We ran LDA on Si₆CN₇ (space group Pm) (short dopant–dopant distance) (remark: doubtful: the moment doesn't fit the electron count, so bands are partly filled on this k-mesh) and found that its M_tot per cell is 1.508 Bohr magnetons and its maximum site-projected spin moment is 0.351 Bohr magnetons.
When the neutral point defect Hᵢ in cadmium zinc tungsten oxide (CdZnW₂O₈) (space group P2) (24 atoms/cell) is calculated with LAK, the M_tot per cell is 1 Bohr magnetons and the maximum site-projected spin moment is 0.786 Bohr magnetons.
We ran AM05 on the point defect Pb_Y in scandium yttrium aluminum nitride (ScYAlN₃) (space group P3m1) (1-in-4 replacement) (remark: doubtful) and found that its M_tot per cell is 0.327 Bohr magnetons and its maximum site-projected spin moment is 0.043 Bohr magnetons.
We ran r²SCAN on the neutral point defect V_Zn in cadmium zinc selenide (CdZnSe₂) (space group R3m) (28 atoms/cell) (remark: doubtful: the moment doesn't fit the electron count, so bands are partly filled on this k-mesh) and found that its M_tot per cell is 0.620 Bohr magnetons and its maximum site-projected spin moment is 0.079 Bohr magnetons.
We ran GGA-PBEsol on the point defect Ga_Sn in strontium hafnium tin oxide (Sr₂HfSnO₆) (space group I4/m) (1-in-4 replacement) (remark: doubtful) and found that its M_tot per cell is 0.000 Bohr magnetons and its maximum site-projected spin moment is 0.000 Bohr magnetons.
We ran GGA-PBEsol on the neutral point defect V_Zn (site 1 of 3) in magnesium zinc oxide (MgZn₃O₄) (space group P3m1) (32 atoms/cell) (remark: doubtful: the moment doesn't fit the electron count, so bands are partly filled on this k-mesh) and found that its M_tot per cell is 1.751 Bohr magnetons and its maximum site-projected spin moment is 0.306 Bohr magnetons.
We ran GGA-PBE on the neutral point defect V_Hf in t-hafnia (+1% biaxial strain in the (001) plane, 24-atom supercell) and found that its M_tot per cell is 4 Bohr magnetons.
We ran r²SCAN on Hg substituting for In in In2GeSiO7 (space group Cm) (1 in 8) and found that its M_tot per cell is 1 Bohr magnetons and its maximum site-projected spin moment is 0.166 Bohr magnetons.
We ran PBE+U on Ir substituting for Pd in Mg2Pd3O8 (space group P63mc) (1 in 6) (remark: doubtful) and found that its M_tot per cell is 1 Bohr magnetons and its maximum site-projected spin moment is 0.525 Bohr magnetons.
We ran PBE+D3(BJ)+U on the point defect Zn_Ga in a sheet of gallium aluminum telluride (GaAlTe₂) (biaxially strained in plane by -0.8%, doped at 1 in 9) (remark: doubtful: the moment doesn't fit the electron count, so bands are partly filled on this k-mesh) and found that its M_tot per cell is 0.509 Bohr magnetons and its maximum site-projected spin moment is 0.039 Bohr magnetons.
We ran GGA-PBEsol on the point defect Sb_S (site 1 of 2) in a sheet of Ge₂SSe (doped with 25% antimony) (remark: doubtful) and found that its M_tot per cell is 0.334 Bohr magnetons and its maximum site-projected spin moment is 0.031 Bohr magnetons.
We ran r²SCAN on the neutral point defect V_O (site 2 of 3) in hafnium titanium oxide (HfTi₃O₈) (space group C222) (36 atoms/cell) and found that its M_tot per cell is 0.000 Bohr magnetons and its maximum site-projected spin moment is 0.000 Bohr magnetons.